Computed values

[EAM (force field)] Al3Cu2 (P-3m1, trigonal), +2% axial strain in the [11-20] direction: atomic volume = 13.8 Å^3/atom